aqueous conversion of [Ca(C6H5O2)(H2O)5]⁺ (pentagonal bipyramidal, singlet, ligand bound by 1 phenolic O and 1 phenolic OH, protonated at coordinated phenolic O) to [Ca(C6H5O2)(H2O)6]⁺ (dodecahedral, singlet, ligand bound by 1 phenolic O and 1 phenolic OH, protonated at coordinated phenolic O), balanced by liquid water; ligand, in any protonation state: catecholate
functional: ωB97M-V/SMD//B3LYP-D4 with no outer waters
remark: not checked against measurements
standard Gibbs energy change at 25 °C: 5.3 kJ/mol

bare TiN(100), C atom (bonded to 2 H and O, and to Ti of the surface) of intact adsorbed HCHO, coverage 0.86 per nm²
functional: PBEsol ΔSCF on r²SCAN+rVV10 geometries
remark: not checked against measurements
core-level C 1s binding-energy shift (relative to C bonded to 2 H and O in gaseous HCHO, after adding the adsorbate-free surface's work function): -7.28 eV

one Nb adatom at the A step of Ag(111), the step with a square microfacet
functional: r²SCAN+rVV10
remark: the adatom is metastable, as it's lower once it enters or rearranges the surface
distance to the nearest Ag atom (at the step's foot): 2.82 Å
Bader charge (at the step's foot): 0.70 e
magnitude of its Hirshfeld spin moment (at the step's foot): 3.05 μB

HfS2 (P-3m1) with P on 5.56% of the S sites (1.7×10²¹ cm⁻³), bulk layered crystal, periodic array of neutral dopants, at the undoped r2SCAN+rVV10 lattice, no spin-orbit coupling
functional: LAK on r²SCAN+rVV10 geometries
remark: not checked against measurements; the valence band edge is ill-defined
computed mean energy of the minority-spin P p level in the gap (above the valence band edge): 0.020 eV
computed bottom of the minority-spin P p level in the gap (above the valence band edge): -0.49 eV
computed top of the minority-spin P p level in the gap (above the valence band edge): 0.58 eV
filling of the minority-spin P p level in the gap: 60 %
share on P of the minority-spin P p level in the gap: 31 %

fluorinated w-ZnO(10-10), 11.9 F nm⁻², surface Zn atom (bonded to O and 2 F, and to O of the adsorbate; 0.9 Å below the adsorbate-free surface's top heavy atom; one of 2 alike) beside reacted acetylacetone (enol) (split into C5H7O2 (on Zn) and H (on O)), coverage 0.75 per nm²
functional: r²SCAN ΔSCF on r²SCAN+rVV10 geometries
remark: its lab check passed, but had no case like this; the surface is metastable, as it has a lower form; other products may be lower
core-level Zn 2p3/2 binding-energy shift (relative to the substrate's own line): -0.02 eV
initial-state part of the Zn 2p3/2 shift (relative to the substrate's own line): -0.67 eV
final-state (screening) part of the Zn 2p3/2 shift (relative to the substrate's own line): 0.65 eV

hydroxylated α-Al2O3(0001) surface with 15.3 bridging OH groups per nm², N atom (in a molecule with no bond to the surface; bonded to 2 C and Hf; accepting an H bond from O; one of 4 alike) of intact adsorbed Hf(NEtMe)4, coverage 0.73 per nm²
functional: PBEsol ΔSCF on r²SCAN+rVV10 geometries
remark: not checked against measurements
core-level N 1s binding-energy shift (relative to N bonded to 2 C and Hf in gaseous Hf(NEtMe)4): -0.55 eV

MFM capacitor at V = 0 (film: Pca21 HfO2 (111), both electrodes: Ru (0001)), 6 cation planes thick, hcp Ru strained to fit the film, abrupt single-domain model, polarization counted from cubic fluorite, with 1/2 F added for each outermost cation at its top interface, polarized away from the top interface, planes counted from the interface that the polarization points away from
functional: r²SCAN+rVV10
remark: not checked against measurements
density of states at the Fermi level in cation plane 1: 0.019 per eV per cation
density of states at the Fermi level in cation plane 2: 0.0011 per eV per cation
density of states at the Fermi level in cation plane 3: 8.4e-05 per eV per cation
density of states at the Fermi level in cation plane 4: 0.00029 per eV per cation
density of states at the Fermi level in cation plane 5: 0.0055 per eV per cation
density of states at the Fermi level in cation plane 6: 0.12 per eV per cation

non-crystalline CaMgSi2O6, one triplet O2 molecule, at one cell's lowest site, centred 2.24 Å from the nearest atom of the undisturbed glass, closest contact O to O 2.48 Å, at rest
functional: r²SCAN+rVV10
remark: a learned potential made the glass; the search can miss sites where the gas takes an electron or reacts
Bader charge of the molecule: -0.08 e
share of the free molecule's spin that stays on it: 0.96
bond length in the molecule: 1.224 Å
largest displacement of an atom of the glass: 0.29 Å
strain energy of the glass: 0.20 eV

adsorbate-free Ir(111), F atom (bonded to Ir of the surface) of the adsorbed product of the step WF6 → WF5* + F*, coverage 0.98 per nm²
functional: PBEsol ΔSCF on r²SCAN+rVV10 geometries
remark: not checked against measurements; the product may have lower forms
core-level F 1s binding-energy shift (relative to F bonded to W in gaseous WF6, after adding the adsorbate-free surface's work function): -5.75 eV

OH⁻-mediated Si-Si bond rupture of Si(OH)3-SiH2PH2 in aqueous solution, a cluster model of n-type (P-doped) Si, 3 further explicit waters, etchant at 1 mol/L, associative path
functional: ωB97M-V/SMD//B3LYP-D4
remark: this method missed its lab check; the change with temperature is unreliable
Gibbs energy barrier at 80 °C (largest rise from the reactants or any minimum reached first): 53.7 kJ/mol
log10 of the Eyring rate per bond in s⁻¹ (80 °C, 1 mol/L of etchant): 4.9

amorphous In-Ga-Zn-O (In:Ga:Zn = 1:4:1), O atom (neighbours Ga at 1.84 Å (which has 4 O), Ga at 1.96 Å (5 O), In at 2.11 Å (5 O)), defect-free, quenched sample 3, 1 eV broadening, energy scale calibrated to ZnO's measured peak
functional: r²SCAN with half a core hole
remark: such values missed their lab check; a learned potential made the glass
onset of the O K-edge absorption (where the cross-section reaches 0.25 Mb): 532.24 eV
centroid of the O K-edge absorption (over 528 to 548 eV): 539.09 eV
peak energy of the O K-edge absorption (1st of 2 peaks): 534.3 eV
peak energy of the O K-edge absorption (2nd of 2 peaks): 538.8 eV

bixbyite In2O3, Mo on the In site adjacent to an In monovacancy (Mo_In–V_In), on the In site with 6 O neighbours at a mean 2.19 Å and the In site with 6 O neighbours at a mean 2.19 Å, net spin 1 μB at charge +3 and 0 μB at charge +2
functional: DFT (r2SCAN)
remark: one charge is never the lowest (negative U); a lower electronic state was found; such barriers missed their lab check, and real ones can be far lower
classical capture barrier from the configuration-coordinate curves (electron capture at charge +3): 0.00 eV

rhombohedral perovskite AlLaO3, N on the O site adjacent to an O monovacancy (N_O–V_O), charge +3, C1 symmetry
functional: HSE06 at r²SCAN's lattice
bond length N-O (at the defect): 1.578 Å

CH2C(CH2)NH* → CH2C(CH2)N* + H* on Hf/N-terminated HfN(100)
functional: r²SCAN+rVV10//rev-vdW-DF2
remark: the same calculation in rev-vdW-DF2 missed its lab check
activation barrier from the adsorbed reactant: 1.49 eV

near-interface V_C at the polar faces of 4H-SiC under nitrided SiO2, 3.2 Å into the 4H-SiC from interface 2, the C face, (000-1), of 4H-SiC against nitrided SiO2, at a site bonded to 4 Si
functional: hybrid DFT (HSE06)
remark: one site in one model; includes a wider rearrangement of the stack; involves a charge that breaks a bond of the interface's own; this method missed its lab check
vertical level above valence band of 4H-SiC (charge -1 to -2): 3.55 eV
relaxation energy after the vertical transition (charge -1 to -2): 0.44 eV
vertical level above valence band of 4H-SiC (charge -2 to -1): 2.56 eV
relaxation energy after the vertical transition (charge -2 to -1): 0.55 eV
mass-weighted displacement ΔQ between the charge states (-1/-2): 1.9 amu^½ Å

wurtzite GaN, Mn on the Ga site adjacent to a N monovacancy (Mn_Ga–V_N), charge +2, spin 3/2, about Cs symmetry, nucleus: Mn with 3 N at 1.90 to 1.91 Å, part of the defect and with the most spin
functional: PBEsol on HSE06 geometries
remark: not checked against measurements; may be spin-contaminated
quadrupole coupling eQVzz/h of ⁵⁵Mn: -79.5 MHz